Simulation summary

Crystal & Symmetry & Case & experiment & Functional & Result \\
\hline
monoclinic W2MoCrN4 & Cm, monoclinic & - & - & PBE & net spin moment 0.22 Bohr magnetons per atom \\
In2AlP2As & P3m1 & (11-20) surface, 4.2 Å film & - & PBE & avg. NN distance rNN 2.441 Å; extent of the slab's atomic coordinates along the surface normal 2.630 Å; minimum atomic pair distance r_min 2.342 Å \\
rhombohedral Hf3NbC4 & R-3m, rhombohedral & neutral antisite Nb on the Hf sublattice (site 1 of 2), supercell size: 32 atoms & - & r2SCAN & mean outward NN displacement Δr around the defect -0.028 Å; max. displacement of host atoms 0.030 Å \\
hexagonal tungsten silicide & - & - & a = 4.614, c = 6.414 Å (hexagonal), density 10.12 g/cm³ (CrSi2 type (C40), X-ray density) & PBE & lattice parameter a 4.615 Å; lattice parameter c 6.645 Å; ρ_calc 9.757 g/cm^3; avg. NN distance rNN 2.579 Å; minimum atomic pair distance r_min 2.572 Å \\